hydroxylated α-cristobalite SiO₂(101) (single silanols, 4.9 OH/nm²), band of the rock of OH2 bonded to La (mixed with the wag of OH2 bonded to La; one mode per cell) at the reacting site after the step La-O-H* + Hf(NMe2)4 → La-O-Hf(NMe2)3* + HNMe2 (earlier: LaCp3 binds at O-H and loses Cp as CpH, then H2O replaces the grafted group's Cp with OH, releasing CpH (twice)), A_cell = 1.6 nm² by r²SCAN+rVV10 (remark: such values missed their lab check in r2SCAN+rVV10; other bonds also changed, which the equation doesn't show; the product may have lower forms) => harmonic vibrational frequency 808 cm-1, harmonic frequency with H replaced by D 583 cm-1